DFT results

Co3BSn (Pm-3m, #221)
functional: GGA-PBEsol
volume: 11.1 Å³/atom